Calculated properties

At the PBEsol ΔSCF on r2SCAN+rVV10 geometries level, a surface Al atom (bonded to 3 O, and to O of the adsorbate; 0.5 Å above the adsorbate-free surface's top heavy atom) beside reacted acetylacetone (enol) (split into C5H7O2 (on Al) and H (on O)) on bare α-Al2O3(0001) (coverage 0.73 per nm²) (remark: other products may be lower) shows a binding energy offset of the aluminum 2p3/2 photoemission peak from the substrate's own peak of 0.57 eV.